Formula, Symmetry, System, Theory, Remark, Result
Ag-for-Zr substitution in amorphous Ni50Zr50, -, mean over sites, RPBE on r2SCAN geometries, the same calculation in r2SCAN missed its lab check; a learned potential made the glass; only 1 site gave a value; sites were chosen for an easy hop of the host's atom, vacancy-hop activation energy relative to Zr self-diffusion (migration barrier difference minus binding energy) 0.31 eV
zinc-blende CdTe, F-43m, "Os on Cd's site, net spin 0 μB at charge +2 and 1 μB at charge +1", DD-r2SCAN, such values missed their lab check, "vertical PL energy, conduction band electron captured by the defect at q = +2 0.98 eV; vertical defect-to-conduction-band transition energy, initial charge +1 1.54 eV; vertical PL energy, valence band hole captured by the defect at q = +1 0.26 eV; vertical photoionisation energy for hole release from charge state +2 0.82 eV"